Simulation summary

Task: estimate the SG4 result for La5As4Sb (#139) (+0.75% biaxial strain in the (001) plane).
Answer: density of states within about 0.2 eV of the Fermi level 0.104 states/eV per atom, energy relative to the unstrained cell 1.715 meV/atom and mean in-plane stress, positive in tension 1.288 GPa